gaseous BrCl, name: bromine monochloride; G0W0@ωB97X-D3(BJ)//ωB97X-D3(BJ); binding energy of occupied level 1 (counted from the highest, with levels of like energy grouped): 11.0 eV; binding energy of occupied level 2 (counted from the highest, with levels of like energy grouped): 13.8 eV; binding energy of occupied level 3 (counted from the highest, with levels of like energy grouped): 15.2 eV
gaseous WSF4, name: tetrafluorosulfidotungsten; G0W0@ωB97X-D3(BJ)//ωB97X-D3(BJ) (remark: not checked against measurements); binding energy of occupied level 1 (counted from the highest, with levels of like energy grouped): 11.8 eV; binding energy of occupied level 2 (counted from the highest, with levels of like energy grouped): 13.4 eV; binding energy of occupied level 3 (counted from the highest, with levels of like energy grouped): 14.7 eV; binding energy of occupied level 4 (counted from the highest, with levels of like energy grouped): 15.5 eV; binding energy of occupied level 5 (counted from the highest, with levels of like energy grouped): 15.9 eV; binding energy of occupied level 6 (counted from the highest, with levels of like energy grouped): 16.5 eV
gaseous Ta(NMe2)3, name: tris(dimethylamido)tantalum; G0W0@ωB97X-D3(BJ)//ωB97X-D3(BJ) (remark: not checked against measurements); binding energy of occupied level 1 (counted from the highest, with levels of like energy grouped): 4.9 eV; binding energy of occupied level 2 (counted from the highest, with levels of like energy grouped): 8.2 eV; binding energy of occupied level 3 (counted from the highest, with levels of like energy grouped): 8.8 eV; binding energy of occupied level 4 (counted from the highest, with levels of like energy grouped): 11.4 eV; binding energy of occupied level 5 (counted from the highest, with levels of like energy grouped): 12.0 eV; binding energy of occupied level 6 (counted from the highest, with levels of like energy grouped): 12.9 eV
gaseous HfCp(OMe)3, name: (cyclopentadienyl)trimethoxohafnium; G0W0@ωB97X-D3(BJ)//ωB97X-D3(BJ) (remark: not checked against measurements); binding energy of occupied level 1 (counted from the highest, with levels of like energy grouped): 9.0 eV; binding energy of occupied level 2 (counted from the highest, with levels of like energy grouped): 9.7 eV; binding energy of occupied level 3 (counted from the highest, with levels of like energy grouped): 10.0 eV; binding energy of occupied level 4 (counted from the highest, with levels of like energy grouped): 10.8 eV; binding energy of occupied level 5 (counted from the highest, with levels of like energy grouped): 13.3 eV; binding energy of occupied level 6 (counted from the highest, with levels of like energy grouped): 13.4 eV
gaseous GeH(GeH3), name: (germyl)hydridogermanium; G0W0@ωB97X-D3(BJ)//ωB97X-D3(BJ); binding energy of occupied level 1 (counted from the highest, with levels of like energy grouped): 8.8 eV; binding energy of occupied level 2 (counted from the highest, with levels of like energy grouped): 10.6 eV; binding energy of occupied level 3 (counted from the highest, with levels of like energy grouped): 12.1 eV; binding energy of occupied level 4 (counted from the highest, with levels of like energy grouped): 16.3 eV; binding energy of occupied level 5 (counted from the highest, with levels of like energy grouped): 18.5 eV
gaseous GaH2(SMe), name: dihydrido(methanethiolato)gallium; G0W0@ωB97X-D3(BJ)//ωB97X-D3(BJ); binding energy of occupied level 1 (counted from the highest, with levels of like energy grouped): 9.4 eV
gaseous AuBr2, name: gold dibromide; G0W0@ωB97X-D3(BJ)//ωB97X-D3(BJ) (remark: not checked against measurements); binding energy of occupied level 1 (counted from the highest, with levels of like energy grouped): 10.0 eV; binding energy of occupied level 2 (counted from the highest, with levels of like energy grouped): 10.2 eV; binding energy of occupied level 3 (counted from the highest, with levels of like energy grouped): 10.3 eV; binding energy of occupied level 4 (counted from the highest, with levels of like energy grouped): 10.6 eV; binding energy of occupied level 5 (counted from the highest, with levels of like energy grouped): 11.2 eV; binding energy of occupied level 6 (counted from the highest, with levels of like energy grouped): 11.3 eV
gaseous MoCl3I, name: trichloroiodomolybdenum; G0W0@ωB97X-D3(BJ)//ωB97X-D3(BJ) (remark: not checked against measurements); binding energy of occupied level 1 (counted from the highest, with levels of like energy grouped): 8.9 eV; binding energy of occupied level 2 (counted from the highest, with levels of like energy grouped): 10.3 eV; binding energy of occupied level 3 (counted from the highest, with levels of like energy grouped): 10.7 eV; binding energy of occupied level 4 (counted from the highest, with levels of like energy grouped): 11.9 eV; binding energy of occupied level 5 (counted from the highest, with levels of like energy grouped): 12.0 eV; binding energy of occupied level 6 (counted from the highest, with levels of like energy grouped): 12.5 eV
gaseous Ru(dmae)2, name: bis(2-dimethylaminoethoxo)ruthenium; G0W0@ωB97X-D3(BJ)//ωB97X-D3(BJ) (remark: not checked against measurements; a ground state's spin is unsure); binding energy of occupied level 1 (counted from the highest, with levels of like energy grouped): 6.1 eV; binding energy of occupied level 2 (counted from the highest, with levels of like energy grouped): 6.5 eV; binding energy of occupied level 3 (counted from the highest, with levels of like energy grouped): 6.5 eV; binding energy of occupied level 4 (counted from the highest, with levels of like energy grouped): 7.1 eV; binding energy of occupied level 5 (counted from the highest, with levels of like energy grouped): 7.2 eV; binding energy of occupied level 6 (counted from the highest, with levels of like energy grouped): 7.4 eV
gaseous MoOCl(OMe), name: chloro(methoxo)oxomolybdenum; G0W0@ωB97X-D3(BJ)//ωB97X-D3(BJ) (remark: not checked against measurements); binding energy of occupied level 1 (counted from the highest, with levels of like energy grouped): 8.7 eV; binding energy of occupied level 2 (counted from the highest, with levels of like energy grouped): 9.3 eV; binding energy of occupied level 3 (counted from the highest, with levels of like energy grouped): 11.4 eV; binding energy of occupied level 4 (counted from the highest, with levels of like energy grouped): 11.8 eV; binding energy of occupied level 5 (counted from the highest, with levels of like energy grouped): 11.8 eV; binding energy of occupied level 6 (counted from the highest, with levels of like energy grouped): 11.8 eV
gaseous B(CH2SiMe3)Cl2, name: dichloro(trimethylsilylmethyl)borane; G0W0@ωB97X-D3(BJ)//ωB97X-D3(BJ); binding energy of occupied level 1 (counted from the highest, with levels of like energy grouped): 10.8 eV; binding energy of occupied level 2 (counted from the highest, with levels of like energy grouped): 11.1 eV; binding energy of occupied level 3 (counted from the highest, with levels of like energy grouped): 11.4 eV; binding energy of occupied level 4 (counted from the highest, with levels of like energy grouped): 11.9 eV; binding energy of occupied level 5 (counted from the highest, with levels of like energy grouped): 13.1 eV; binding energy of occupied level 6 (counted from the highest, with levels of like energy grouped): 13.6 eV